Computed values

We ran GGA-PBEsol on ordered MnP0.5As0.5 [Pmn21] and found that its lowest optical-branch frequency at the BZ center (negative for an imaginary mode) is 154.6 cm⁻¹.